Simulation summary

According to r2SCAN+rVV10, monoclinic CuMnInTe₃ (Cm) has an elastic tensor component C46 of -4.4 GPa.

At the GW (G0W0 from r2SCAN) level, orthorhombic ordered InAs₀.₂₅P₀.₇₅ (Amm2) shows a calculated band gap of 1.12 eV.

At the r²SCAN level, orthorhombic Ni₃Cu (Pmmm) shows a d(log moment)/d(log volume) of 0.96 and a bulk modulus of 203 GPa.

At the r²SCAN level, tetragonal V₄WIr₅ (P4/mmm) shows an avg. Bader vol. (V) of 9.1 Å³, an avg. Bader vol. (W) of 13.0 Å³ and an avg. Bader vol. (Ir) of 18.0 Å³.

At the r2SCAN + spin-orbit coupling level, Na5AgGe2S7 (C2/c) shows a valence-band spin splitting of 0.00 meV, a k-linear spin-splitting coefficient of the valence band of 0.00 eV Å, a conduction-band spin splitting Δc of 0.00 meV and a spin-splitting strength α in the conduction band of 0.00 eV Å.

According to r2SCAN + spin-orbit coupling, LiSr2CoN2 (P42/mnm) has a local orbital moment on Co for spin quantisation along the c axis of 0.060 Bohr magnetons, a local orbital moment on N for spin quantisation along the c axis of 0.002 Bohr magnetons, a local orbital moment on Co for spin quantisation along the a axis of 0.042 Bohr magnetons and a local orbital moment on N for spin quantisation along the a axis of 0.000 Bohr magnetons.

According to r2SCAN+rVV10, trigonal CsPbMgCl₆ (P312) has an enthalpy of formation of -1.73 eV atom⁻¹.

At the r2SCAN+rVV10 level, Ba8BiSb3At4 (R-3m) shows a zz component of the Bi electric-field-gradient tensor in its principal axis system of 11.1 ×10²¹ V/m², a quadrupole asymmetry parameter for bismuth of 0.00, an absolute value of eQV_zz/h at the bismuth nucleus of 113 MHz, a position of the highest-frequency peak in the bismuth NQR spectrum of 18.8 MHz, a zz component of the Sb electric-field-gradient tensor in its principal axis system of 4.81 ×10²¹ V/m² and a quadrupole asymmetry parameter for antimony of 0.07.

According to r2SCAN+rVV10, triclinic C₁₄H₁₀IN₃O₂ (P1̄) has an E_hull of 423 meV/atom, a cohesion energy of 5.04 eV atom⁻¹, a density of 1.95 g cm⁻³ and a spin-orbit-corrected formation energy per atom of 0.056 eV atom⁻¹.

At the r²SCAN level, triclinic Na₄O(CO₃) (P1) shows a hole mass along the a-axis of 0.99 m₀.

According to r²SCAN, tetragonal ordered Ba₀.₂Ca₀.₈Zn (P4/mmm) has a Drude plasma energy ħΩ_p of 4.73 eV, a root-mean-square Fermi velocity of 6.00 ×10⁵ m/s, a ρ0λ product of 14.9 ×10⁻¹⁶ Ω m², a min. plasma freq. of 3.51 eV, a Drude plasma energy (maximum over directions) of 5.23 eV and a ρ0λ along the best axis of 12.1 ×10⁻¹⁶ Ω m².

At the r²SCAN level, cubic Re₃As₇ (Im3̄m) shows a lightness (L*) of 77, a CIELAB a* (+ red, − green) of 0.00, a CIE b* of -3 and a C*ab of 3.

At the r²SCAN level, ScZrGe (P4/nmm) shows an absolute value of eQV_zz/h at the zirconium nucleus of 14.5 MHz, a position of the highest-frequency peak in the zirconium NQR spectrum of 4.35 MHz, a zz component of the Ge electric-field-gradient tensor in its principal axis system of -2.71 ×10²¹ V/m², a quadrupole asymmetry parameter for germanium of 0.00, an absolute value of eQV_zz/h at the germanium nucleus of 12.8 MHz and a position of the highest-frequency peak in the germanium NQR spectrum of 2.14 MHz.

According to r2SCAN+U, cubic Li₄LaCu₃F₁₂ (Im3̄) has an absorption cross section per particle volume (C_abs/V) for a small sphere immersed in water, 400 to 700 nm of 0.10 μm²/μm³ and an absorption cross section per particle volume (C_abs/V) for a small sphere immersed in water, 700 to 1350 nm of 0.00 μm²/μm³.

According to r2SCAN+rVV10, monoclinic TiTe₃ (P2₁/m) has a Drude plasma energy ħΩ_p of 3.65 eV, a root-mean-square Fermi velocity of 6.50 ×10⁵ m/s, a ρ0λ product of 27.5 ×10⁻¹⁶ Ω m², a min. plasma freq. of 0.80 eV, a Drude plasma energy (maximum over directions) of 5.71 eV and a ρ0λ along the best axis of 13.2 ×10⁻¹⁶ Ω m².

At the r²SCAN level, trigonal SrMgIn₂Ga₂ (P3̄m1) shows a bare Drude plasma energy of 6.32 eV, an unscreened plasma energy (minimum over polarisation directions) of 4.64 eV, a lowest-energy plasmon of 11.73 eV, a quasi-static Q_LSPR (−ε1/ε2) at 633 nm of 0.55, an absorptance averaged over the solar spectrum in the opaque limit of 29 % and a daylight transmittance of a 10 nm film of 18 %.